Calculated properties

C15 Co2Ti was studied in LDA (VWN), where its density of states within about 0.2 eV of the Fermi level equals 1.399 states/eV per atom.
Within HSE06, orthorhombic InPt3 [Cmmm] is found to have a density of states within about 0.2 eV of the Fermi level of 0.351 states/eV per atom and a mean Fermi velocity of 6.131 10⁵ m/s.
Within PBEsol, Au2InSi3 [P-4m2] is found to have a density of states within about 0.2 eV of the Fermi level of 0.364 states/eV per atom, a Drude plasma energy (mean over directions) of 5.292 eV, a Drude plasma energy (in the basal plane) of 5.155 eV, a Drude plasma energy (along c) of 5.554 eV, a resistivity times mean free path, ρλ (mean over directions) of 13.58 10⁻¹⁶ Ω m² and a resistivity times mean free path, ρλ (in the basal plane) of 13.93 10⁻¹⁶ Ω m².
Within r2SCAN+SOC, tetragonal RuHf2Zr [P4mm] (at the lattice parameters of ZrTa2Ru) is found to have a density of states within about 0.2 eV of the Fermi level of 0.932 states/eV per atom and a mean Fermi velocity of 3.963 10⁵ m/s.
tetragonal Hf2CO [I41/amd] was studied in HSE06, where its density of states within about 0.2 eV of the Fermi level equals 0.258 states/eV per atom.
Within HISS, tetragonal AuLu2Hf [P4/mmm] is found to have a density of states within about 0.2 eV of the Fermi level of 0.739 states/eV per atom and a mean Fermi velocity of 3.678 10⁵ m/s.
Within PBEsol, tetragonal GaW2Si3 [P4mm] is found to have a density of states within about 0.2 eV of the Fermi level of 0.321 states/eV per atom, a shear modulus (Hill average) of 156.3 GPa, a Young's modulus (Hill average) of 377.6 GPa, an elastic constant C11 of 329.4 GPa, an elastic constant C12 of 185.0 GPa and an elastic constant C13 of 116.5 GPa.
trigonal Ta6CN2 [P312] was studied in HSE12, where its density of states within about 0.2 eV of the Fermi level equals 0.223 states/eV per atom, its shear modulus (Hill average) equals 175.2 GPa, its Young's modulus (Hill average) equals 442.3 GPa, its elastic constant C11 equals 535.0 GPa, its elastic constant C12 equals 191.5 GPa and its elastic constant C13 equals 194.6 GPa.
Within optB88-vdW, hexagonal BiNiLa [P63/mmc] is found to have a density of states within about 0.2 eV of the Fermi level of 0.532 states/eV per atom.
cubic IrGe [P213] (at the lattice parameters of CoGe) was studied in rMGGAC, where its density of states within about 0.2 eV of the Fermi level equals 0.090 states/eV per atom.
Within optB86b-vdW, Ga2AlNSb2 [Imm2] is found to have a density of states within about 0.2 eV of the Fermi level of 0.140 states/eV per atom.
Within AM05, tetragonal Ti2Hf2C3 [I4/mmm] is found to have a density of states within about 0.2 eV of the Fermi level of 0.445 states/eV per atom.